We ran ωB97M-V//ωB97X-D3(BJ) on gaseous Ta(allyl)Cl3 (name: (allyl)trichlorotantalum) (remark: not checked against measurements) and found that its EA_adiab is 2.25 eV.

We ran ωB97M-V//ωB97X-D3(BJ) on gaseous SiH3SiH2NCH(CH3)2 (remark: not checked against measurements) and found that its EA_adiab is 2.05 eV.

We ran PBE0-D3(BJ)//ωB97X-D3(BJ) on gaseous HfCp2(OH) (name: bis(cyclopentadienyl)(hydroxo)hafnium) (remark: not checked against measurements; more diffuse functions might bind the anion more; the ion is at best metastable) and found that its EA_adiab is -0.02 eV and its vertical detachment energy (VDE) of the anion is 0.09 eV.

We ran B2GP-PLYP-D3(BJ)//ωB97X-D3(BJ) on gaseous TeHPh (name: hydrido(phenyl)tellurium) (remark: not checked against measurements; the ion is at best metastable) and found that its EA_adiab is -0.14 eV and its vertical detachment energy (VDE) of the anion is 0.55 eV.

When gaseous CHF2CF2CH2F (name: 1,1,2,2,3-pentafluoropropane) is calculated with CCSD(T)//ωB97X-D3(BJ) (remark: not checked against measurements; the ion is at best metastable), the adiabatic electron affinity (optimised anion fragmented but still loosely held together) is 0.01 eV.

When gaseous Te(SiMe3)2 (name: bis(trimethylsilyl)tellurium) is calculated with PBE0-D3(BJ)//ωB97X-D3(BJ) (remark: not checked against measurements; the ion is at best metastable), the EA_adiab is -0.31 eV and the vertical detachment energy (VDE) of the anion is 1.40 eV.

We ran PBE0-D3(BJ)//ωB97X-D3(BJ) on gaseous BCl2(NEt2) (name: dichloro(diethylamino)borane) (remark: not checked against measurements; the ion is at best metastable; a dipole-bound anion wouldn't show in this basis) and found that its EA_adiab is -0.61 eV.

We ran PBE0-D3(BJ)//ωB97X-D3(BJ) on gaseous CoH(CO) (name: carbonylhydridocobalt) (remark: not checked against measurements; the double hybrid and the other functionals disagree) and found that its EA_adiab is 1.06 eV and its vertical detachment energy (VDE) of the anion is 1.25 eV.

When gaseous Ta(NtBu)(NH2)3 (name: triamido(tert-butylimido)tantalum) is calculated with B2GP-PLYP-D3(BJ)//ωB97X-D3(BJ) (remark: not checked against measurements; the ion is at best metastable), the EA_adiab is -0.48 eV and the vertical detachment energy (VDE) of the anion is 0.49 eV.

We ran PBE0-D3(BJ)//ωB97X-D3(BJ) on gaseous CoI(CO) (name: carbonyliodocobalt) (remark: not checked against measurements) and found that its EA_adiab is 1.75 eV.

We ran ωB97M-V//ωB97X-D3(BJ) on gaseous PCl(NHMe) (name: chloro(methylamido)phosphorus) (remark: not checked against measurements) and found that its EA_adiab is 1.24 eV.

We ran CCSD(T)//ωB97X-D3(BJ) on gaseous Ni(OMe) (name: methoxonickel) (remark: not checked against measurements; spin-contaminated; a ground state's spin is unsure; an electronic state is unsure) and found that its EA_adiab is 1.16 eV.